Simulation summary

Compound & Symmetry & System & Method & Remark & E$_{f}$ [eV] \\
\hline
orthorhombic ordered Si$_{0.5}$Sn$_{0.5}$ & Pmm2 & $\mathrm{V_{Si}}^{×}$ center (site 3 of 6), supercell size: 24 atoms, chemical potential limit: Si-rich & r2SCAN & doubtful: a label or description may not fit the structure that was computed & 0.84 \\
monoclinic SnCdK$_{2}$S$_{4}$ & C2 & $\mathrm{K_{i}}^{×}$ center, pure-element reservoirs, 32-atom supercell & BEEF-vdW & doubtful: it includes the strain energy of another functional's geometry & 0.35 \\
tetragonal AlInScY & P4mm & $\mathrm{V_{Sc}}^{×}$ center, pure-element reservoirs, 32-atom supercell & PET-MAD-S 1.6 (machine-learned potential) & - & 1.29 \\
tetragonal RuNiLaGe$_{2}$ & I-4m2 & $\mathrm{Ge_{Ni}}^{×}$ center, pure-element reservoirs, 25-atom supercell & r2SCAN & - & 1.69 \\
MnRuNiGa & F-43m & neutral Ru-on-Ga antisite, 32-atom cell, from the pure elements & MACE-MPA-0 (machine-learned potential) & - & 2.16 \\
TiTa5C3 & R3 & neutral Ta vacancy (site 2 of 3), 36-atom cell, from the pure elements & MACE-MPA-0 (machine-learned potential) & - & 4.51 \\
Hf6PtTe2 & P31m & neutral Hf-on-Te antisite, 27-atom cell, from the pure elements & r2SCAN & - & 2.32 \\
monoclinic PbK$_{2}$SeTe & P2$_{1}$/m & $\mathrm{Te_{Se}}^{×}$ center, pure-element reservoirs, 40-atom supercell & PBEsol & - & 0.49 \\
MgVPd14 & P4/mmm & neutral Pd vacancy (site 2 of 5), 32-atom cell, from the pure elements & SevenNet-0 (machine-learned potential) & - & 0.94 \\
Ga5As3Sb2 & Cm & neutral Sb vacancy, 30-atom cell, from the pure elements & PBEsol & doubtful & 2.57 \\
hexagonal Sc$_{3}$C$_{2}$Sb & P6$_{3}$/mmc & $\mathrm{V_{Sb}}^{×}$ center, pure-element reservoirs, 36-atom supercell & LDA & doubtful: it includes the strain energy of another functional's geometry & 1.45 \\
CoTeI & - & $\mathrm{V_{I}}^{×}$ center in a sheet, pure-element reservoirs, 36-atom supercell & r²SCAN+rVV10 & doubtful: it includes the strain energy of another functional's geometry & 2.02 \\
Co2PtNiAl4 & R-3m & neutral Co-on-Ni antisite, 32-atom cell, from the pure elements & r²SCAN+rVV10 & doubtful: it includes the strain energy of another functional's geometry & 0.28 \\
monoclinic Bi$_{2}$Pd$_{4}$Ca$_{3}$ & C2/m & $\mathrm{V_{Pd}}^{×}$ center (10-fold site), pure-element reservoirs, 36-atom supercell & vdW-DF-cx & doubtful: it includes the strain energy of another functional's geometry & 0.49 \\
trigonal In$_{3}$As$_{2}$Sb & P-3m1 & $\mathrm{As_{In}}^{×}$ center (next to 6 As), pure-element reservoirs, 24-atom supercell & MS-PBEl & doubtful: it includes the strain energy of another functional's geometry & 0.37 \\
monoclinic ordered Ga$_{0.5}$Al$_{0.5}$P$_{0.5}$Sb$_{0.5}$ & P2/m & $\mathrm{V_{Ga}}^{×}$ center, pure-element reservoirs, 32-atom supercell & r2SCAN & - & 1.16 \\
LaTiAlGe2 & I-4m2 & neutral Ti vacancy, 25-atom cell, from the pure elements & r²SCAN+SOC & doubtful: it includes the strain energy of another functional's geometry & 1.16 \\
orthorhombic Al$_{2}$Sc & Cmmm & $\mathrm{Al_{i}}^{×}$ center, supercell size: 72 atoms, chemical potential limit: Al-rich & LDA & doubtful: it includes the strain energy of another functional's geometry & 2.09 \\
tetragonal SnAg$_{2}$Au & P4/mmm & $\mathrm{Au_{Ag}}^{×}$ center, pure-element reservoirs, 32-atom supercell & PET-MAD-S 1.6 (machine-learned potential) & - & 0.04 \\
orthorhombic Cu$_{2}$Sr$_{3}$Ge$_{3}$ & Cmcm & $\mathrm{V_{Sr}}^{×}$ center (9-fold site), pure-element reservoirs, 32-atom supercell & PET-MAD-S 1.6 (machine-learned potential) & - & 2.58 \\
monoclinic Zn$_{2}$CdO$_{3}$ & P2$_{1}$ & $\mathrm{O_{i}}^{×}$ center, pure-element reservoirs, 24-atom supercell & HSE06 & doubtful: it includes the strain energy of another functional's geometry & 1.83 \\
cubic InZnRhZr & F-43m & $\mathrm{Zn_{In}}^{×}$ center, pure-element reservoirs, 32-atom supercell & r²SCAN+SOC & - & 0.39 \\
CuBiMo2O8 & P1 & neutral Bi interstitial, 36-atom cell, from the pure elements & HSE06 & doubtful: the cell isn't fully relaxed & 1.54 \\
rhombohedral AlBN$_{2}$ & R3m & $\mathrm{B_{Al}}^{×}$ center, pure-element reservoirs, 52-atom supercell & LDA & doubtful: it includes the strain energy of another functional's geometry & -0.02 \\
monoclinic Ga$_{7}$P$_{3}$AsSb$_{3}$ & Cm & $\mathrm{V_{Ga}}^{×}$ center (site 7 of 7), pure-element reservoirs, 42-atom supercell & LDA & doubtful: it includes the strain energy of another functional's geometry & 2.58 \\
monoclinic Nb$_{4}$Hf$_{3}$C$_{2}$N$_{5}$ & Cm & $\mathrm{V_{Hf}}^{×}$ center (site 2 of 3), pure-element reservoirs, 42-atom supercell & r2SCAN & - & 3.06 \\
Heusler AlCo$_{2}$Nb & Fm-3m & $\mathrm{V_{Nb}}^{×}$ center, pure-element reservoirs, 32-atom supercell & PET-OMat-S (machine-learned potential) & - & 2.46 \\
Ti4AgIn3 & I4/mmm & neutral In-on-Ti antisite, 32-atom cell, from the pure elements & PET-OMat-S (machine-learned potential) & - & 0.53 \\
LaZnAsN & P63mc & neutral N vacancy, 32-atom cell, from the pure elements & N12 & doubtful: it includes the strain energy of another functional's geometry & -1.38 \\
orthorhombic ordered In$_{0.375}$Ga$_{0.5}$Al$_{0.125}$As & Amm2 & $\mathrm{V_{Ga}}^{×}$ center, pure-element reservoirs, 32-atom supercell & WC & doubtful: it includes the strain energy of another functional's geometry & 2.86 \\
Hf4InGa & P4/mcc & neutral In interstitial, 24-atom cell, from the pure elements & r²SCAN+SOC & doubtful: it includes the strain energy of another functional's geometry & 3.32 \\
monoclinic ordered Mg$_{0.2}$Hg$_{0.4}$Zn$_{0.4}$Te & Cm & $\mathrm{Hg_{Zn}}^{×}$ center (site 1 of 2), pure-element reservoirs, 30-atom supercell & LDA & doubtful: it includes the strain energy of another functional's geometry & 0.31 \\